compound, space group, case, theory, remark, result
PbHgSe2, -, "sheet, -0.75% biaxial strain in its plane", HSE03, -, calculated band gap 0.95 eV
tin tungsten oxide SnWO5, Pmn21, -, GGA-PBE, -, mean electron mass 0.74 m_e
Ru2GeSi, P21, "+1.5% uniaxial strain along [010], other dimensions held", GGA-PBE, -, mean distance to the nearest neighbour 2.431 Å; shortest distance from Ru to its first shell of neighbours 2.416 Å; longest distance from Ru to its first shell of neighbours 3.000 Å
mixed-valence perovskite CsAuCl3, -, +2.4% uniaxial strain along [001], HSE06@PBE, -, calculated smallest direct gap 1.173 eV
Sb2AlAs3, I-4m2, -, GGA-PBEsol, -, energy of formation 0.13 eV/atom
tantalum titanium molybdenum sulfide Ta2TiMoS8, Pmm2, -, r2SCAN+D3(BJ), -, lattice constant a 3.272 Å; lattice constant b 12.19 Å; lattice constant c 5.730 Å; density 5.539 g/cm³; mean distance to the nearest neighbour 2.435 Å; shortest distance from Ta to its first shell of neighbours 2.451 Å
hafnium zirconium sulfide Hf3ZrS8, C2/m, +1% uniaxial strain along [001], PBE+D3(BJ), doubtful, mean electron mass 0.57 m_e
TiSiO4, I41md, on the lattice of GeSiO4, PBEsol+U, -, calculated smallest direct gap 2.072 eV